First-principles data

formula, system, method, remark, result
"substrate-free ZrO2 film 8 cation layers thick, cut parallel to the (011) plane of the monoclinic P21/c crystal", surface loading of 1 H2O for every 38 Å² of each face, r2SCAN+rVV10, not checked against measurements, "d_1,2 (cation layers numbered from the surface, mean of both surfaces) 1.426 Å; d_2,3 (cation layers numbered from the surface, mean of both surfaces) 2.207 Å; d_3,4 (cation layers numbered from the surface, mean of both surfaces) 1.532 Å; d_4,5 (cation layers numbered from the surface, mean of both surfaces) 2.165 Å"
unsupported (001) nanosheet comprising 6 cationic layers of antipolar Pbca-Hf0.5Zr0.5O2, "(hkl) in the 10.0 × 5.2 × 5.1 Å cell setting, Hf/Zr ordered in alternate planes, in-plane ε_xx = ε_yy = +1.5%, no adsorbates", r2SCAN+rVV10, not checked against measurements, "d_1,2 (cation layers numbered from the surface, mean of both surfaces) 2.510 Å; d_2,3 (cation layers numbered from the surface, mean of both surfaces) 2.548 Å; d_3,4 (cation layers numbered from the surface, mean of both surfaces) 2.523 Å"
unsupported 6-cation-layer (100) slab cleaved from ferroelectric o-HfO2 (Pca21), "polar c axis, coverage of 4 H2O per 25 Å² on each face", r2SCAN+rVV10, not checked against measurements, "d_1,2 (cation layers numbered from the surface, mean of both surfaces) 2.614 Å; d_2,3 (cation layers numbered from the surface, mean of both surfaces) 2.611 Å; d_3,4 (cation layers numbered from the surface, mean of both surfaces) 2.612 Å"